{"formula": "Y3Zn2Al3 (110) surface", "sg": "Cmcm", "case": "d_slab = 8.1 Å", "xc": "r²SCAN+D3(BJ)-ATM", "surface energy [J/m²]": 1.59}
{"formula": "ordered BaSe0.5Te0.5", "sg": "R-3m", "case": "Bi incorporated on the Te sublattice, site fraction 1/7", "xc": "WC", "total magnetization of the cell [Bohr magnetons]": 1, "maximum atom-resolved spin moment [Bohr magnetons]": 0.214}
{"formula": "Sr4Hf3ZrO12", "sg": "P-1", "case": "P substituting for O (site 6 of 6), 1 in 24", "xc": "DFT (r2SCAN)", "total magnetization of the cell [Bohr magnetons]": 1, "maximum atom-resolved spin moment [Bohr magnetons]": 0.477}
{"formula": "Ba2PN3 (110) surface", "sg": "Cmcm", "case": "d_slab = 10.9 Å", "xc": "DFT (r2SCAN)", "nearest-neighbor distance averaged over all atoms [angstrom]": 1.984, "film thickness (nucleus to nucleus) [angstrom]": 10.82, "closest atom–atom distance [angstrom]": 1.590}
{"formula": "Ca3Mg2In3 (010) surface", "sg": "Immm", "case": "d_slab = 9.8 Å", "xc": "hybrid DFT (HSE06)", "theoretical band gap [eV]": 0.00}
{"formula": "SrMg2Zn2Ge2", "sg": "R-3m", "xc": "TM", "mean density of states in a window of roughly ±0.4 eV centred on E_F [states/eV per atom]": 0.231}
{"formula": "In4Ga2N3As3", "sg": "P3m1", "xc": "DFT (r2SCAN)", "mean density of states in a window of roughly ±0.4 eV centred on E_F [states/eV per atom]": 0.118}
{"formula": "VPd5Cu4", "sg": "P4/mmm", "xc": "hybrid DFT (HSE06)", "theoretical band gap [eV]": 0.00}